We ran r²SCAN on AuK₂O₄P (P2₁/m, monoclinic) and found that its shortest P–O bond length is 1.52 Å, its shortest Au–O bond length is 2.03 Å and its shortest K–O bond length is 2.62 Å.
When C₇H₄BClF₃KO (P2₁/c, monoclinic) is calculated with r²SCAN+rVV10, the shortest H–C bond length is 1.08 Å, the shortest C–O bond length is 1.23 Å, the C–C nearest-neighbor distance is 1.38 Å, the shortest B–F bond length is 1.41 Å, the shortest C–Cl bond length is 1.73 Å and the shortest K–F bond length is 2.58 Å.
We ran r²SCAN+U on the calcium yttrium molybdenum oxide CaY₂MoO₆ (P1, triclinic) and found that its shortest Mo–O bond length is 2.01 Å, its shortest Y–O bond length is 2.20 Å and its shortest Ca–O bond length is 2.25 Å.
When Na3Sc2USe6 (C2/m) is calculated with r²SCAN, the shortest Sc–Se bond length is 2.75 Å, the shortest Na–Se bond length is 2.91 Å and the shortest U–Se bond length is 2.91 Å.
We ran r²SCAN on the calcium niobium fluoride CaNb₂F₁₁ (Ibam, orthorhombic) and found that its shortest Nb–F bond length is 1.94 Å and its shortest Ca–F bond length is 2.33 Å.
We ran r²SCAN+rVV10 on C₁₂H₁₀Cl₃P (C2/c, monoclinic) and found that its shortest C–H bond length is 1.08 Å, its C–C nearest-neighbor distance is 1.39 Å, its shortest C–P bond length is 1.80 Å and its shortest P–Cl bond length is 2.02 Å.
When the Ba-Sr-Mg compound BaSr₂Mg (P4mm, tetragonal) is calculated with r²SCAN, the shortest Sr–Mg bond length is 3.62 Å, the shortest Ba–Mg bond length is 3.78 Å and the Sr–Sr nearest-neighbor distance is 4.31 Å.
When the barium yttrium tin oxide Ba₃YSn₂O₉ (P3̄m1, trigonal) is calculated with r²SCAN, the shortest Sn–O bond length is 2.03 Å, the shortest Y–O bond length is 2.21 Å and the shortest Ba–O bond length is 2.96 Å.
We ran r²SCAN on the zinc gallium aluminum selenide ZnGaAlSe₄ (I4̄, tetragonal) and found that its shortest Al–Se bond length is 2.40 Å, its shortest Ga–Se bond length is 2.42 Å and its shortest Zn–Se bond length is 2.47 Å.
We ran r²SCAN+U on the lithium nickel fluoride Li₆NiF₈ (Fm3̄m, cubic) and found that its shortest Ni–F bond length is 1.97 Å and its shortest Li–F bond length is 2.03 Å.
We ran r²SCAN on the La-Au-Zn compound La₃Au₂Zn (P4/mmm, tetragonal) and found that its shortest La–Zn bond length is 3.24 Å and its shortest La–Au bond length is 3.25 Å.
When La2Se2S (Cmc21) is calculated with r²SCAN+rVV10, the shortest La–S bond length is 2.80 Å and the shortest La–Se bond length is 2.98 Å.
When the manganese indium fluoride MnInF₅ (Immm, orthorhombic) is calculated with r²SCAN+U, the shortest Mn–F bond length is 1.97 Å and the shortest In–F bond length is 2.02 Å.
When the lanthanum copper titanium oxide La₂CuTi₃O₁₀ (I4̄m2, tetragonal) is calculated with r²SCAN+U, the shortest Ti–O bond length is 1.79 Å, the shortest Cu–O bond length is 1.99 Å and the shortest La–O bond length is 2.50 Å.
When TlMnGe2Cl8 (P-1) is calculated with r²SCAN+U+rVV10, the shortest Ge–Cl bond length is 2.26 Å, the shortest Mn–Cl bond length is 2.27 Å and the shortest Tl–Cl bond length is 3.26 Å.
When F₂FrHO₆S₂ (C2/c, monoclinic) is calculated with r²SCAN, the shortest H–O bond length is 1.20 Å, the shortest S–O bond length is 1.43 Å, the shortest S–F bond length is 1.59 Å and the shortest Fr–O bond length is 3.20 Å.